Computed values

Q: What does HSE06 ΔSCF on r2SCAN geometries give for the (N_O + H_i) complex in sinoite (disilicon dinitride oxide) (charge 0, atom: Si with 4 N at 1.71 to 1.73 Å, 1.7 Å from the defect) (remark: such values missed their lab check; the frozen core may make Si's shifts 10 to 20% too large)?
A: The binding-energy shift of the Si 2p photoemission peak from its position in the defect-free material is -0.37 eV.

Task: estimate the transition-state theory on rev-vdW-DF2//r2SCAN+rVV10 result for MoOCl4 adsorbed on a full inhibitor layer of acetic acid (bound by AcOH → C2H3O2* + ½ H2; 5.6 per nm²) on bare TiN(100) slab (1.78 nm² supercell, gas pressure 10 Pa) (remark: not checked against measurements; each molecule is taken to wait as the bound ion; the adsorbed precursor is ionized, so this holds only at about one per cell; with estimated vibrations).
Answer: log10 θ_mol,eq (fractional, non-reactive) at 400 °C -0.8

Q: What does RPBE on r2SCAN geometries give for substitutional Re on the Au site at the maximum of the generalized stacking fault energy (GSFE) curve for 1/6[11-2] slip on the (111) plane in gold (Fm-3m, No. 225) (remark: not checked against measurements)?
A: The segregation energy at the site closest to the fault plane (negative = bound) is 0.110 eV and the E_seg at the most stable site near the fault, negative for binding is 0.008 eV.

Q: What does r2SCAN+rVV10 give for the band of the antisymmetric C-H stretch of CH3 bonded to Si (6 modes per cell) at the reacting site after the step C-H* + SiMe3(NMe2) → C-SiMe3* + HNMe2 on diamond (111) slab with every top-layer C capped by a single H (slab model with a cell area of 0.9 nm²) (remark: not checked against measurements; the product may have lower forms)?
A: The integrated IR absorption intensity per cell, polarised along the surface normal is 31 km/mol.